First-principles data

Calculations on vanadium (V, which isn't a vacancy) on Si's site next to interstitial C in 4H-SiC (space group P63mc) (4H polytype, charge +1, spin 1, on the quasi-cubic site of Si, about C3v symmetry, nucleus: C with 1 C at 1.32 Å and 3 Si at 1.92 Å, 3.07 Å from the atom with the most spin) with HSE06 (remark: the ground state is unsure) yield a ¹³C Fermi contact term a of -4.09 MHz, a dipolar ¹³C hyperfine coupling constant T (A∥ = a_iso + 2T) of -1.95 MHz, a spin density integrated over the atom's Voronoi cell of 0.093 electrons and a spin-up minus spin-down p occupation in the atom's PAW sphere of 0.043 electrons.
Calculations on N_O + F near the interface of amorphous Al2O3 on amorphous InGaZnO4 (within non-crystalline InGaZnO4, 0.2 Å from interface no. 1) with HSE06 (remark: one site in one model; includes a wider rearrangement of the stack; its depth differs with its charge; not checked against measurements) yield a ΔE of the passivation reaction with F2 molecules as reference, EF = midgap of a-InGaZnO4 (ΔE < 0 exothermic) of -2.95 eV and a DFT reaction energy of HF passivation with 1/2 H2 by-product, EF at mid-gap in amorphous InGaZnO4 (negative values exothermic) of -0.05 eV.